r2SCAN+rVV10 gives monoclinic FeIn2SiSe6 in C2/c a largest atomic moment of 3.32 μB, a magnetisation of 0.00 T and a lead of parallel spins over the best other order of -9 meV per magnetic atom.

r2SCAN gives tetragonal CoAl2Si in I4/mmm (remark: the magnetic order is undecided) a largest atomic moment of 0.65 μB, a magnetisation of 0.00 T, a size of the spin polarisation at Fermi level of 0.00 % and a lead of parallel spins over the best other order of -2 meV per magnetic atom.

r2SCAN gives orthorhombic Y4AgGa3 in Imm2 a largest atomic moment of 0.06 μB, a magnetisation of 0.03 T, a size of the spin polarisation at Fermi level of 26 % and a lead of parallel spins over the best other order of 5 meV per magnetic atom.

r2SCAN+rVV10 gives monoclinic ScMg3TiSb4 in Pm a largest atomic moment of 0.84 μB, a magnetisation of 0.00 T, a size of the spin polarisation at Fermi level of 0.00 % and a lead of parallel spins over the best other order of -10 meV per magnetic atom.

r2SCAN+U predicts that triclinic Cu2NiWO5 in P-1 has a largest atomic moment of 1.71 μB, a magnetisation of 0.00 T and a lead of parallel spins over the best other order of -1 meV per magnetic atom.

r2SCAN+U predicts that orthorhombic CaNiMoO4(O2) in P212121 has a largest atomic moment of 1.66 μB, a magnetisation of 0.00 T and a lead of parallel spins over the best other order of -2 meV per magnetic atom.

PBEsol predicts that orthorhombic CrRuPt4 in Pmmm has a largest atomic moment of 2.15 μB, a magnetisation of 0.00 T, a size of the spin polarisation at Fermi level of 0.00 % and a lead of parallel spins over the best other order of -177 meV per magnetic atom.

r2SCAN+rVV10 gives monoclinic IrMoO5 in P21/c (remark: the magnetic order is undecided) a largest atomic moment of 0.35 μB, a magnetisation of 0.00 T, a size of the spin polarisation at Fermi level of 0.00 % and a lead of parallel spins over the best other order of -2 meV per magnetic atom.

PBEsol gives tetragonal V9Cr3Ni4 in P-42m a largest atomic moment of 1.14 μB, a magnetisation of 0.12 T and a size of the spin polarisation at Fermi level of 6 %.

r2SCAN+U gives triclinic CuCoScF7 in P-1 (remark: the magnetic order is undecided) a largest atomic moment of 2.62 μB, a magnetisation of 0.10 T and a lead of parallel spins over the best other order of -8 meV per magnetic atom.

r2SCAN+U predicts that rhombohedral FeRhO3 in R3c has a largest atomic moment of 3.88 μB, a magnetisation of 0.00 T and a lead of parallel spins over the best other order of -123.4 meV per magnetic atom.

HSE06 gives cubic NaBaTaTcO6 in F-43m a largest atomic moment of 1.67 μB, a magnetisation of 0.00 T and a lead of parallel spins over the best other order of -82 meV per magnetic atom.